Simulation summary

luzonite-type In<sub>0.75</sub>Ga<sub>0.25</sub>As (P-43m, cubic)
functional: r2SCANh
net magnetic moment: 0.00 μB/atom

Ba<sub>2</sub>Ag(PO<sub>4</sub>)<sub>2</sub> (C2/m, monoclinic)
functional: DFT-HSE06
calculated least direct gap: 2.31 eV

CoNb<sub>8</sub>Mo<sub>3</sub>O<sub>32</sub> (P1, triclinic)
functional: DFT-r2SCAN
shear modulus: 51 GPa
Young's modulus: 135 GPa

Ba<sub>2</sub>Ca(BO<sub>3</sub>)<sub>2</sub> (C2/m, monoclinic)
functional: derived from HSE06, and from the study of self-trapping (r2SCAN, with the carrier's self-interaction removed)
calculated band gap less the depth of the self-trapped hole's level: 3.98 eV